Computed values

Calculations on Ga3InN4 (P3m1) (-2% uniaxial strain along [0001]) with PBEsol yield an average transverse strain of 0.494 %.
With r2SCAN, we obtain for ScLaBiFeO6 (R3) (-1.5% uniaxial strain along [0001]) (remark: not the ground state) an average transverse strain of 0.290 %.
With r2SCAN, we obtain for siderite (FeCO3) (R-3c) (-1.5% uniaxial strain along [1-100]) an average transverse strain of 0.565 %.
With PBEsol, we obtain for AlGa3N4 (P3m1) (-1.5% uniaxial strain along [11-20]) an average transverse strain of 0.366 %.
With PBEsol, we obtain for PbCdSSe (R3m) (-1% uniaxial strain along [0001]) an average transverse strain of 0.341 %.
With PBE+D3(BJ), we obtain for Bi4S3Te3 (R3m) (+2% uniaxial strain along [1-100]) an average transverse strain of -0.673 %.
With PBEsol, we obtain for NbTaN2 (P3m1) (+2% uniaxial strain along [11-20]) an average transverse strain of -0.479 %.
With PBEsol, we obtain for Cu8O3S (P-42m) (-1% uniaxial strain along [110]) an average transverse strain of 0.500 %.
Calculations on Hf3ZrO8 (I-42m) (-2% uniaxial strain along [001]) with PBEsol yield an average transverse strain of 0.233 %.
With PBEsol, we obtain for LaFeSi (P4/nmm) (-3% uniaxial strain along [001]) an average transverse strain of 0.474 %.
Calculations on InGaZnO4 (R3m) (-4.5% uniaxial strain along [0001]) with LDA yield an average transverse strain of 1.614 %.
With PBE, we obtain for Zn5MnO6 (P3m1) (-1.5% uniaxial strain along [11-20]) an average transverse strain of 0.535 %.
With PBE, we obtain for Al2YLaO6 (R32) (+1% uniaxial strain along [0001]) an average transverse strain of -0.173 %.
With PBEsol, we obtain for Hf3Ti2N5 (R-3m) (+2% uniaxial strain along [0001]) an average transverse strain of -0.564 %.
With r2SCAN, we obtain for Zr5Hf3N8 (P-6m2) (-1.5% uniaxial strain along [0001]) an average transverse strain of 0.272 %.
With PBE, we obtain for Ni2Pd (Immm) (+0.75% uniaxial strain along [001]) (remark: doubtful) an average transverse strain of -0.286 %.